Computed values

In₃Ga₃Al₂N₈ (P3m1) / PBE / conduction-band effective mass: 0.11 m_0
HfZrO₄ (R3̄m) / PBEsol / hole effective mass (harmonic mean over directions): 0.708 m_0
Ag₅NBr₂ (R3̄m), using the Ag₅NI₂ cell parameters / PBE / N(E) within ~0.2 eV of E_F: 0.201 states/eV per atom
GeSiO4 (P21), +2% uniaxial strain along [100] / PBE (remark: doubtful) / hole effective mass (harmonic mean over directions): 2.857 m_0
Hf₂ZrSSe₅ (P3m1), (0001) in-plane biaxial strain of -1.6% / PBE+D3(BJ) / E(ε) − E(0): 5.587 meV per atom / ⟨σ_∥⟩ (tension positive): -2.305 GPa
CaZn₂O₃ (R3), at 5 GPa / PBEsol (remark: doubtful) / hole effective mass (harmonic mean over directions): 3.765 m_0
PbHfO₂S (P4/mmm), at 6 GPa / PET-OMAD-S (machine-learned potential) / atomic volume: 16.3 Å^3/atom
PbNbCSn (P3m1), at 2 GPa / PBE / a-axis lattice constant: 3.398 Å / theoretical density: 8.487 g cm⁻³ / average nearest-neighbor distance ⟨d_NN⟩: 2.308 Å / relative volume variation: -4.955 %